Computed values

crystal; case; method; remark; Bader charge of the Hf atom [e]; total Bader charge of the ligands [e]; outward displacement of the Hf atom [Å]; length of the Hf atom's shortest bond to the surface [Å]; number of the Hf atom's remaining bonds to the surface
fluorinated m-HfO2(-111) with 18.3 F/nm²; "top Hf atom (originally bonded to 6 F; already out on the surface, 6.3 Å from its lattice site) carrying 3 hfac (the surface has 3 F fewer), in a rebuilt form of the surface, 1.31 nm² cell"; r²SCAN+rVV10; "crowded by its periodic images; the surface has many rebuilt forms, and lower ones may exist; the surface is metastable, as it has a lower form"; 2.87; -2.05; 0.09; 2.20; 3